PBEsol on HSE06 geometries run on 4H-SiC in P6_3mc, #186, nearest-neighbor Al(Si)–Be(Si) pair, 4H polytype, charge -1, spin 1, on the hexagonal site of Si and the hexagonal site of Si, about C1 symmetry, nucleus: C with 3 Si at 1.86 to 1.88 Å and 1 Be at 1.90 Å, 3.2 Å from the atom with the most spin (remark: the ground state is unsure) finished: isotropic ¹³C hyperfine coupling constant = 18.3 MHz, ¹³C anisotropic hyperfine parameter b (A∥ = a + 2b) = 9.28 MHz, spin-up minus spin-down electron count in the atom's Voronoi cell = 0.222 electrons
PBEsol on HSE06 geometries run on cubic diamond (C), Nb(C) defect, charge 0, spin 1/2, about D2d symmetry, nucleus: C with 4 C at 1.52 to 1.55 Å, 3.95 Å from the atom with the most spin, mean of 8 alike finished: isotropic ¹³C hyperfine coupling constant = 1.99 MHz, ¹³C anisotropic hyperfine parameter b (A∥ = a + 2b) = 0.55 MHz, spin-up minus spin-down electron count in the atom's Voronoi cell = 0.003 electrons